Calculated properties

At the PET-OMAD-S (machine-learned potential) level, the (0 1 0) surface of Sr2PdO3 (space group Immm) (8.0 Å thin film) shows a surface energy σ of 1.2 J m-2.
According to LDA, the (1 1 0) surface of Co5Ga4Al (space group P4/mmm) (4.0 Å thin film) (remark: doubtful: it includes the strain energy of another functional's geometry) has a surface energy σ of 2.3 J m-2.
According to PBEsol, the (010) surface of Tl5F3Br2 (space group C2/m) (8.6 Å film) has a surface energy σ of 0.1 J m-2.
According to r²SCAN, the (1 0 0) surface of CoNi4Cu5 (space group C2/m) (12.4 Å thin film) has a surface energy σ of 2.1 J m-2.
At the HSE06 level, the (0 0 1) surface of Ni3Si4 (space group C2/m) (13.5 Å thin film) (remark: doubtful: it includes the strain energy of another functional's geometry) shows a surface energy σ of 1.6 J m-2.
At the HSE06 level, the (001) surface of HfCo4Ge6 (space group I-42m) (8.5 Å film) (remark: doubtful: it includes the strain energy of another functional's geometry) shows a surface energy σ of 1.5 J m-2.
At the r²SCAN level, the (100) surface of MgPb4S4Se (space group Imm2) (4.1 Å film) shows a surface energy σ of 0.3 J m-2.
At the HSE06 level, the (1 0 1) surface of NaTlO2 (space group I41/amd) (8.5 Å thin film) (remark: doubtful: it includes the strain energy of another functional's geometry) shows a surface energy σ of 0.5 J m-2.
According to LDA, the (1 0 0) surface of Sr2Ca2SbBiO (space group I4mm) (11.9 Å thin film) (remark: doubtful: it includes the strain energy of another functional's geometry) has a surface energy σ of 1.0 J m-2.
According to r²SCAN, the (1 0 0) surface of Ni3Cu2Ga (space group Cmmm) (3.7 Å thin film) has a surface energy σ of 2.0 J m-2.
At the HSE06 level, the (0001) surface of Ag6Al (space group R-3) (4.7 Å thin film) (remark: doubtful: it includes the strain energy of another functional's geometry) shows a surface energy σ of 0.8 J m-2.
At the r²SCAN level, the (110) surface of Ba2YNbO6 (space group Fm-3m) (8.9 Å film) shows a surface energy σ of 1.4 J m-2.
According to optPBE-vdW, the (010) surface of Ti6CoCu5 (space group Cmm2) (12.9 Å film) (remark: doubtful: it includes the strain energy of another functional's geometry) has a surface energy σ of 1.7 J m-2.
At the LDA level, the (010) surface of Cs2AgVS4 (space group Fddd) (13.9 Å film) (remark: doubtful: it includes the strain energy of another functional's geometry) shows a surface energy σ of 0.3 J m-2.
According to HSE06, the (0 1 0) surface of Ag5Cu (space group Amm2) (7.0 Å thin film) (remark: doubtful: it includes the strain energy of another functional's geometry) has a surface energy σ of 0.9 J m-2.
According to PBEsol, the (0 1 0) surface of Pt4Pd3 (space group Immm) (5.9 Å thin film) has a surface energy σ of 2.1 J m-2.